An ordered monolayer of the thiol C6HF5S (R-SH → RS* + ½ H2, R = pentafluorophenyl) on bare Ir(111) (3.93 molecules per nm², 2 per cell) was studied in optB88-vdW on rev-vdW-DF2 geometries (remark: this kind of calculation missed its lab check; such changes were mostly too negative; noisy by about 0.05 eV), where its ΔΦ equals -0.26 eV.
Within r2SCAN+rVV10 on rev-vdW-DF2 geometries, an ordered monolayer of the amine C8H19N (R-NH2 → RNH2*, R = octyl) on clean α-Al₂O₃(1-102) surface (coverage 2.74 molecules nm⁻², 2 per surface cell) (remark: this kind of calculation missed its lab check; such changes were mostly too negative) is found to have a surface-dipole contribution to the work function change on coating (vacuum-level step, no band bending) of -1.71 eV.
Within optB88-vdW on rev-vdW-DF2 geometries, an ordered monolayer of the carboxylic acid C9H18O2 (R-COOH → RCOO* + H*, R = octyl, H* on a surface anion) on bare tetragonal SrTiO3(001), TiO2-ended (coverage 4.95 molecules nm⁻², 3 per surface cell) (remark: this kind of calculation missed its lab check; such changes were mostly too negative) is found to have a surface-dipole contribution to the work function change on coating (vacuum-level step, no band bending) of -0.74 eV.
An ordered monolayer of the carboxylic acid C7HF5O2 (R-COOH → RCOO* + ½ H2, R = pentafluorophenyl) on clean Ta(110) (coverage 3.26 molecules nm⁻², 2 per surface cell) was studied in optB88-vdW on rev-vdW-DF2 geometries (remark: this kind of calculation missed its lab check; such changes were mostly too negative; noisy by about 0.05 eV; a carboxylate has bent over, and binds through its carbon too), where its ΔΦ equals 0.09 eV.
Within r2SCAN+rVV10 on rev-vdW-DF2 geometries, an ordered monolayer of the carboxylic acid C12H22O2 (R-COOH → RCOO* + ½ H2, R = undec-10-enyl) on clean Al(111) (coverage 3.63 molecules nm⁻², 1 per surface cell) (remark: this kind of calculation missed its lab check; such changes were mostly too negative; a thicker slab binds a little more weakly) is found to have a ΔΦ of -1.41 eV.
Within optB88-vdW on rev-vdW-DF2 geometries, an ordered monolayer of the carboxylic acid C11H5F17O2 (R-COOH → RCOO* + ½ H2, R = 1H,1H,2H,2H-perfluorodecyl) on clean Co(0001) (coverage 3.17 molecules nm⁻², 1 per surface cell) (remark: this kind of calculation missed its lab check; such changes were mostly too negative; noisy by about 0.05 eV) is found to have a ΔΦ of 0.54 eV.
Within r2SCAN+rVV10 on rev-vdW-DF2 geometries, an ordered monolayer of the phosphonic acid C8H19O3P (R-PO(OH)2 → RPO3H* + H*, R = octyl, H* on a surface anion) on bare rutile GeO₂(110) (coverage 2.8 molecules nm⁻², 1 per surface cell) (remark: this kind of calculation missed its lab check; sensitive to the slab's thickness; such changes were mostly too negative) is found to have a surface-dipole contribution to the work function change on coating (vacuum-level step, no band bending) of -2.43 eV.
Within r2SCAN+rVV10 on rev-vdW-DF2 geometries, an ordered monolayer of the carboxylic acid C5H10O2 (R-COOH → RCOO* + H*, R = butyl, H* on a surface anion) on bare AlN(10-10) (2.59 molecules per nm², 2 per cell) (remark: this kind of calculation missed its lab check; such changes were mostly too negative) is found to have a surface-dipole contribution to the work function change on coating (vacuum-level step, no band bending) of -1.63 eV.
An ordered monolayer of the thiol C11H25NS (R-SH → RS* + H*, R = 11-aminoundecyl, H* on a surface anion) on bare rutile TiO₂(110) (coverage 2.61 molecules nm⁻², 1 per surface cell) was studied in r2SCAN+rVV10 on rev-vdW-DF2 geometries (remark: this kind of calculation missed its lab check; sensitive to the slab's thickness; such changes were mostly too negative), where its surface-dipole contribution to the work function change on coating (vacuum-level step, no band bending) equals -1.40 eV.
An ordered monolayer of the carboxylic acid C8H8O2 (R-COOH → RCOO* + ½ H2, R = benzyl) on bare W(110) (4.72 molecules per nm², 2 per cell) was studied in BEEF-vdW on rev-vdW-DF2 geometries (remark: this kind of calculation missed its lab check; such changes were mostly too negative; a carboxylate has bent over, and binds through its carbon too), where its ΔΦ equals -1.35 eV.
Within BEEF-vdW on rev-vdW-DF2 geometries, an ordered monolayer of the alkene C14H28 (Ge-H* + R-CH=CH2 → Ge-CH2CH2R*, R = dodecyl) on Ge(111) with a full monolayer of atomic H in atop positions (coverage 3.61 molecules nm⁻², 1 per surface cell) (remark: this kind of calculation missed its lab check; such changes were mostly too negative) is found to have a surface-dipole contribution to the work function change on coating (vacuum-level step, no band bending) of -0.73 eV.
Within rev-vdW-DF2, an ordered monolayer of the thiol C10H5F17S (R-SH → RS* + ½ H2, R = 1H,1H,2H,2H-perfluorodecyl) on clean Ti(0001) (coverage 3.37 molecules nm⁻², 1 per surface cell) (remark: this kind of calculation missed its lab check; r2SCAN+rVV10's magnetism here may be an artefact; such changes were mostly too negative; without spin, though the layer may be magnetic) is found to have a ΔΦ of -1.46 eV.
An ordered monolayer of the amine C12H27N (R-NH2 → RNH2*, R = dodecyl) on clean Rh(111) (coverage 4.02 molecules nm⁻², 1 per surface cell) was studied in r2SCAN+rVV10 on rev-vdW-DF2 geometries (remark: this kind of calculation missed its lab check; such changes were mostly too negative), where its ΔΦ equals -2.89 eV.
Within BEEF-vdW on rev-vdW-DF2 geometries, an ordered monolayer of the phosphonic acid C18H39O3P (R-PO(OH)2 → RPO3H* + ½ H2, R = octadecyl) on bare Ru(0001) (3.97 molecules per nm², 1 per cell) (remark: this kind of calculation missed its lab check; such changes were mostly too negative) is found to have a ΔΦ of -2.35 eV.
An ordered monolayer of the carboxylic acid C7H6O2 (R-COOH → RCOO* + ½ H2, R = phenyl) on bare RuAl(110) (3.99 molecules per nm², 2 per cell) was studied in optB88-vdW on rev-vdW-DF2 geometries (remark: this kind of calculation missed its lab check; r2SCAN+rVV10's magnetism here may be an artefact; such changes were mostly too negative; noisy by about 0.05 eV), where its ΔΦ equals -1.50 eV.
An ordered monolayer of the alcohol C4H10O (R-OH → RO* + ½ H2, R = butyl) on clean Ag(111) (coverage 5.56 molecules nm⁻², 2 per surface cell) was studied in r2SCAN+rVV10 on rev-vdW-DF2 geometries (remark: this kind of calculation missed its lab check; such changes were mostly too negative), where its ΔΦ equals -0.58 eV.
An ordered monolayer of the phosphonic acid C7H9O3P (R-PO(OH)2 → RPO3H* + H*, R = benzyl, H* on a surface anion) on bare rutile SnO₂(110) (coverage 2.33 molecules nm⁻², 1 per surface cell) was studied in optB88-vdW on rev-vdW-DF2 geometries (remark: this kind of calculation missed its lab check; sensitive to the slab's thickness; such changes were mostly too negative; protons moved, so the layer isn't quite the equation's product), where its surface-dipole contribution to the work function change on coating (vacuum-level step, no band bending) equals -1.04 eV.
Within BEEF-vdW on rev-vdW-DF2 geometries, an ordered monolayer of the amine C8H19N (R-NH2 → RNH2*, R = octyl) on clean Pd(111) (coverage 5.09 molecules nm⁻², 1 per surface cell) (remark: this kind of calculation missed its lab check; r2SCAN+rVV10's magnetism here may be an artefact; such changes were mostly too negative) is found to have a ΔΦ of -3.14 eV.
An ordered monolayer of the thiol C6HF5S (R-SH → RS* + H*, R = pentafluorophenyl, H* on a surface anion) on adsorbate-free monoclinic ZrO₂(-111) surface (coverage 2.25 molecules nm⁻², 1 per surface cell) was studied in BEEF-vdW on rev-vdW-DF2 geometries (remark: this kind of calculation missed its lab check; such changes were mostly too negative), where its surface-dipole contribution to the work function change on coating (vacuum-level step, no band bending) equals 0.34 eV.
Within rev-vdW-DF2, an ordered monolayer of the alkyne C12H5F17 (R-C≡CH → RCC* + ½ H2, R = 1H,1H,2H,2H-perfluorodecyl) on bare Ni(111) (3.21 molecules per nm², 1 per cell) (remark: this kind of calculation missed its lab check; such changes were mostly too negative) is found to have a ΔΦ of -0.10 eV.
Within BEEF-vdW on rev-vdW-DF2 geometries, an ordered monolayer of the thiol C6HF5S (R-SH → RS* + ½ H2, R = pentafluorophenyl) on bare NiAl(110) (2.89 molecules per nm², 1 per cell) (remark: this kind of calculation missed its lab check; such changes were mostly too negative) is found to have a ΔΦ of 0.18 eV.
Within optB88-vdW on rev-vdW-DF2 geometries, an ordered monolayer of the thiol C11H22S (R-SH → RS* + H*, R = undec-10-enyl, H* on a surface anion) on unmodified GaN (10-10) surface (coverage 4.06 molecules nm⁻², 2 per surface cell) (remark: this kind of calculation missed its lab check; such changes were mostly too negative) is found to have a surface-dipole contribution to the work function change on coating (vacuum-level step, no band bending) of -0.63 eV.
Within r2SCAN+rVV10 on rev-vdW-DF2 geometries, an ordered monolayer of the amine C8H19N (R-NH2 → RNH2*, R = octyl) on unmodified MgO (100) surface (coverage 3.25 molecules nm⁻², 2 per surface cell) (remark: this kind of calculation missed its lab check; such changes were mostly too negative) is found to have a surface-dipole contribution to the work function change on coating (vacuum-level step, no band bending) of -1.33 eV.
Within rev-vdW-DF2, an ordered monolayer of the phosphonic acid C8H19O3P (R-PO(OH)2 → RPO3H* + ½ H2, R = octyl) on clean Re(0001) (coverage 4.36 molecules nm⁻², 2 per surface cell) (remark: this kind of calculation missed its lab check; such changes were mostly too negative) is found to have a ΔΦ of -2.59 eV.